First-principles data

With r2SCAN+rVV10, we obtain for the reaction Hf* + 4 F* + 4 HI(g) → HfI4(g) + 4 HF(g) at the added Hf atom (originally bonded to 6 F) on HfF₄(100) carrying one additional HfF₄ formula unit (cell area 1.52 nm²) (remark: this method missed its lab check on which materials etch) an energy of the overall reaction per atom removed of 3.42 eV.

With r2SCAN+rVV10, we obtain for the etch reaction SnF4(s) + NMe3(g) → SnF4(NMe3)(g) of periodic bulk crystal of SnF₄ (space group I4/mmm) an energy of the overall reaction per atom removed of 0.48 eV.

With r2SCAN+rVV10, we obtain for the reaction Hf* + 4 F* + 4 Si(CH3)3(OCH3)(g) → Hf vacancy + Hf(OCH3)4(g) + 4 SiF(CH3)3(g) at a top Hf atom (originally bonded to 6 F; already out on the surface, 6.3 Å from its lattice site) on surface-fluorinated monoclinic HfO₂(1̄11) (F coverage: 18.3 atoms/nm²) (reconstructed surface, 1.31 nm² cell) (remark: this method missed its lab check on which materials etch; the surface has many rebuilt forms, and lower ones may exist; the surface is metastable, as it has a lower form) an energy of the overall reaction per atom removed of 2.29 eV.